compound	system	functional	remark	formation energy of the added H (relative to H2 at 0 K, uncorrected) [eV]
a shorted capacitor of wurtzite Al0.67Sc0.33N (0001) between Pt(111) electrodes	8 cation planes thick, ordered alloy with zigzag chains of the rarer cation, fcc Pt strained to fit the film, abrupt single-domain model, polarized from bottom to top, with one added H atom in the layer of cation plane 3 from the bottom, one per 55 Å², neutral cell	spin-polarized r²SCAN+rVV10 on geometries relaxed without spin	not checked against measurements	0.46